Computed values

With one-shot HSE06 on r2SCAN+rVV10 orbitals and geometries, we obtain for a freestanding Hf$_{0.5}$Zr$_{0.5}$O$_{2}$ membrane with (101) faces and 8 cation layers, derived from the polar oIII polymorph (Pca2_1) (polarization along c, alternating Hf and Zr planes, 1 Cl⁻ adsorbed on the positive surface and as many H⁺ on the negative surface per 37 Å² cell) (remark: not checked against measurements; sensitive to the arrangement of H; the k-mesh can miss a band edge) an ionization potential of the positively poled surface of 8.03 eV, an ionisation potential at the negatively polarised face of 6.68 eV, an E$_{ea}$ (positively polarised face) of 2.68 eV, a depth of the conduction band minimum below the vacuum level of the negative polar face of 1.33 eV and a theoretical energy band gap (counting any surface states) of 5.35 eV.

With HSE06 on r2SCAN+rVV10 geometries, we obtain for a vacuum-separated ZrO$_{2}$ (011) slab containing 8 cation layers and constructed from the monoclinic structure (space group P21/c) (pristine surfaces, ε$_{biaxial}$ = +3%) (remark: this method missed its lab check; the k-mesh can miss a band edge) a bulk-referenced ionization potential (average of the two surfaces) of 6.85 eV.

Calculations on a freestanding HfO$_{2}$ membrane with (100) faces and 5 cation layers, derived from the polar oIII polymorph (Pca2_1) (polar along c, both faces bare) with one-shot HSE06 on r2SCAN+rVV10 orbitals and geometries (remark: not checked against measurements; the k-mesh can miss a band edge) yield an ionisation energy (mean of both faces) of 8.43 eV, a depth of the conduction band minimum below the vacuum level, averaged over both faces of 2.88 eV and a theoretical energy band gap (counting any surface states) of 5.55 eV.